First-principles data

We ran DFT (LDA) on In2Ga4P3Sb3 (P3m1) (at the lattice parameters of In2Al4P3Sb3) and found that its calculated VBM–CBM gap is 0.00 eV.

We ran DFT (LDA) on TiZnAl (P63/mmc) (-1% uniaxial strain along [1-100]) and found that its volume per atom is 14.6 Å^3/atom.

When Zr3SiP (Cmcm) is calculated with DFT-r2SCAN, the DOS within ~0.2 eV of EF is 0.672 states/eV per atom.

When Cu2MoSe4 (C2) is calculated with PET-OMat-S (machine-learned potential) (remark: doubtful: it includes the strain energy of another functional's geometry), the total energy with respect to the I-42m-ordered phase is 94.01 meV atom⁻¹.

When MnNi (Cmmm) is calculated with DFT-PBEsol (remark: doubtful), the DOS within ~0.2 eV of EF is 0.755 states/eV per atom, the spin polarization P close to the Fermi level is 17.15 %, the Hill-averaged shear modulus GH is 99.27 GPa, the VRH Young's modulus is 249.1 GPa, the largest on-site spin moment is 2.920 μB and the Poisson's ratio νH in the Hill approximation is 0.254.

When Ta6Ni7 (R-3m) is calculated with PET-OMat-S (machine-learned potential), the Hill-averaged shear modulus GH is 81.63 GPa, the VRH Young's modulus is 216.2 GPa, the elastic stiffness constant C11 is 313.1 GPa, the elastic stiffness constant C12 is 154.5 GPa, the elastic stiffness constant C13 is 139.5 GPa and the elastic stiffness constant C33 is 350.4 GPa.

We ran GW (G₀W₀@r2SCAN) on CsAuSe2 (P4/mbm) and found that its calculated VBM–CBM gap is 2.26 eV.

We ran DFT-PBEsol on Fe2CoAlC (P4/mmm) (at a pressure of 1.5 GPa) and found that its calculated VBM–CBM gap is 0.00 eV.